crystal  symmetry  system  functional  total magnetic moment per atom [μB/atom]
MoCo2  P6_3/mmc  on the lattice of TaCo2  r²SCAN  1.19